Computed values

BiMnO(AsO<sub>4</sub>) [P-1], at T = 600 K
functional: r2SCAN+U
wavenumber below which modes carry 50% of the heat in a polycrystal with 100 nm grains: 45 1/cm
wavenumber below which modes carry 90% of the heat in a polycrystal with 100 nm grains: 225 1/cm